vdW-DF-cx gives orthorhombic PtLaGe₂ [Cmcm, orthorhombic] a density of states within about 0.2 eV of the Fermi level of 0.368 states/eV per atom.
r2SCAN gives rhombohedral RhV₃Ti₂ [R-3m, rhombohedral] (at the lattice parameters of Hf₂V₃Rh) a density of states within about 0.2 eV of the Fermi level of 0.572 states/eV per atom, a shear modulus (Hill average) of 60.52 GPa, a Young's modulus (Hill average) of 156.8 GPa, an elastic constant C11 of 193.8 GPa, an elastic constant C12 of 80.75 GPa and an elastic constant C13 of 96.62 GPa.
PBEsol gives tetragonal Rh₄ZrY₃ [P4/mmm, tetragonal] ((001) in-plane biaxial strain of +2%) a density of states within about 0.2 eV of the Fermi level of 0.633 states/eV per atom and a mean in-plane stress, positive in tension of 3.127 GPa.
SCAN predicts that rhombohedral Cu₃Se₂ [R32, rhombohedral] ((0001) in-plane biaxial strain of +3.6%) has a density of states within about 0.2 eV of the Fermi level of 0.653 states/eV per atom.